r²SCAN+rVV10 gives an N atom (bonded to 3 Si, and to Hf of the surface) of intact adsorbed trisilylamine on clean monoclinic HfO2(-111) slab (θ = 0.76 nm⁻²) (remark: at best metastable, as a reacted form is lower) a shortest N–Si bond length of 1.77 Å, a longest N–Si bond of 1.88 Å, a N–Hf(surf) bond length of 2.43 Å and a height z (z = 0 at the top heavy atom of the adsorbate-free surface) of 1.0 Å.